Calculated properties

Compound  Symmetry  System  Theory  Remark  Lowest stable defect charge state [e]
ScAl7N8  Cm  Br on N's site, an ordered alloy, on the 2a site with 4 Al neighbours at a mean 1.94 Å  HSE06  a charge may not be stable  -1
ZrSiO4  I41/amd  Mo on Zr's site  DD-RSH-CAM  the carriers may be the host's own; a charge may not be stable  -2
YAG (Y3Al5O12)  Ia-3d  Co on Al's site, on the 16a site with 6 O neighbours at a mean 1.92 Å  r2SCAN with HSE06 band edges  a charge may not be stable; the carriers may be the host's own; a further charge may be stable; this method missed its lab check  -2
cubic ordered Ga0.75Al0.25P  P-43m  Ag substituting for Al, an ordered alloy  DD-RSH-CAM  -  -2
GaAl3P4  P-43m  interstitial Mo, an ordered alloy  r2SCAN with HSE06 band edges  a lower state may be missing; a further charge may be stable  0.00
cubic Sc2O3  Ia-3  interstitial Pt  HSE06  a further charge may be stable; a lower state may be missing; the guest may have taken a host atom's site; this method missed its lab check  -2